{"compound": "HfVS2Se2", "space_group": "#8", "system": "sheet, 1L nanosheet", "method": "rVV10", "cleaving energy [J/m^2]": 0.41}
{"compound": "AsSeCl", "space_group": "#186", "system": "sheet, 3L", "method": "rVV10", "cleaving energy [J/m^2]": 0.53}
{"compound": "Hf3ZrTiSe10", "space_group": "Cm", "system": "sheet, 1 layer", "method": "r²SCAN+D3(BJ)", "cleaving energy [J/m^2]": 0.36}
{"compound": "HfZrSnS6", "space_group": "#146", "system": "sheet, 2L", "method": "HSE06+D3", "cleaving energy [J/m^2]": 0.23}
{"compound": "zirconium disulfide", "space_group": "#166", "system": "sheet, 2L", "method": "rVV10", "cleaving energy [J/m^2]": 0.36}
{"compound": "Hf2NbTe2", "space_group": "#139", "system": "sheet, 2L", "method": "r²SCAN+D3(BJ)", "remark": "doubtful", "cleaving energy [J/m^2]": 0.58}
{"compound": "SnWMoS6", "space_group": "#8", "system": "sheet, 1L nanosheet", "method": "rVV10", "cleaving energy [J/m^2]": 0.43}
{"compound": "PtSSe", "space_group": "R-3m", "system": "sheet, 2 layers", "method": "r²SCAN+D3(BJ)", "cleaving energy [J/m^2]": 0.49}